Calculated properties

We ran PBEsol ΔSCF on HSE06 geometries on an Al atom (bonded to 4 O at 1.74 to 1.79 Å; 2.2 Å from the defect's centre; 0.1 Å into the amorphous InGaZnO4 from the interface) at an O vacancy (charge 0; 0.2 Å into the amorphous InGaZnO4 from the interface) in a stack of amorphous Al2O3 on amorphous InGaZnO4 (remark: atoms' shifts narrowly missed their lab check; one small model of the interface; the frozen core made Al's shifts 12% off in test molecules) and found that its core-level Al 2p binding-energy shift (relative to the same atom without the defect) is 0.10 eV, its initial-state part of the Al 2p shift (relative to the same atom without the defect) is 0.13 eV and its final-state (screening) part of the Al 2p shift (relative to the same atom without the defect) is -0.03 eV.
We ran B3LYP-D4/C-PCM on the first transition state in the aqueous cleavage of the Si-O bond of Si(OSi(OH)3)F2-OSi(OH)3 (a cluster model of SiO2) by acid hydrolysis with H3O⁺ (3 further explicit waters, etchant at 1 mol/L, associative path; at this point: Si-O forms) and found that its Si-O distance (bond to the leaving group) is 1.615 Å, its magnitude of the imaginary frequency is 169 cm-1, its Si-O distance (forming bond) is 2.288 Å and its angle between the forming bond and the bond to the leaving group is 83 degrees.
We ran optB88-vdW//rev-vdW-DF2 on the reaction SiH3N(CH3)2* → N(CH3)2* + SiH3* on Si-terminated tetragonal WSi2(112) precovered with 4.0 N(CH3)2 per nm² (1.24 nm² cell) (remark: the same calculation in rev-vdW-DF2 missed its lab check on clean surfaces' barriers; only an estimate, as no saddle converged) and found that its activation barrier from the adsorbed reactant is 1.84 eV and its energy of the transition state relative to the gas-phase reactant is 1.32 eV.
When the reaction Si-N + CH3OH → Si-OCH3 + H-N of one molecule with one Si-N bond in Si₂N₂O in non-crystalline form (site-averaged over 3 representative bonds) is calculated with rev-vdW-DF2 on r2SCAN+rVV10 geometries (remark: the same calculation in r2SCAN+rVV10 missed its lab check on reaction energies; a learned potential made the glass; at some sites the attacked bond doesn't fully break), the reaction energy (from the free gas and the empty glass, negative if favourable) is 2.17 eV.
We ran harmonic transition-state theory on optB88-vdW//rev-vdW-DF2 on the CH₃NC(CH₃)NCH₂* → CH₃NC(CH₂)NCH₂* + H* step on the (001) face of Al/Cu-terminated η2-CuAl, indexed with b < c < a (remark: the same calculation in rev-vdW-DF2 missed its lab check on barriers) and found that its log10 of the forward rate constant in s⁻¹ (200 °C) is -1.6, its log10 of the forward rate constant in s⁻¹ (300 °C) is 0.9, its log10 of the forward rate constant in s⁻¹ (400 °C) is 2.7, its log10 of the backward rate constant in s⁻¹ (300 °C, per site at unit coverages) is 6.7 and its log10 of the reaction probability per collision from the gas (300 °C) is 0.0.
When Ni₂Al₃(101̄1) (Al termination) with an adlayer of N,N'-dimethylacetamidinate (1.93 nm² cell, Me-amd: N,N'-dimethylacetamidinate) is calculated with r2SCAN+rVV10//rev-vdW-DF2 (remark: not checked against measurements), the mean formation energy per adsorbate (0.5 per nm², against CH4(g), NH3(g) and H2(g)) is 2.26 eV, the mean formation energy per adsorbate (1.0 per nm², against CH4(g), NH3(g) and H2(g)) is 2.29 eV, the mean formation energy per adsorbate (1.6 per nm², against CH4(g), NH3(g) and H2(g)) is 2.32 eV, the mean formation energy per adsorbate (2.1 per nm², against CH4(g), NH3(g) and H2(g)) is 2.35 eV, the mean formation energy per adsorbate (2.6 per nm², against CH4(g), NH3(g) and H2(g)) is 2.44 eV and the mean formation energy per adsorbate (3.1 per nm², against CH4(g), NH3(g) and H2(g)) is 2.55 eV.
We ran r2SCAN+rVV10 on polar orthorhombic (Pca21) HfO₂ with N on 3.12% of the anion sites and H on 3.12% of the anion sites (Hf₃₂O₆₀N₂H₂ supercell, zero stress) (remark: not checked against measurements) and found that its Hill bulk modulus is 230 GPa and its Hill shear modulus is 117 GPa.
When Ge on Si's site in NiSi2 (Fm-3m) is calculated with r²SCAN, the Bader charge of Ge is 0.16 e, the magnetic moment of Ge is 0 μB, the shortest Ge-Ni distance is 2.39 Å and the shortest Ge-Si distance is 2.72 Å.